DFT results

1. zirconium palladium silicide ZrPd2Si2 (#139), (102) surface: r2SCAN specific surface energy 1.6 J/m^2
2. nickel zirconium nitride NiZr2N2 (#139), (001) surface, no spin: r2SCAN specific surface energy 1.5 J/m^2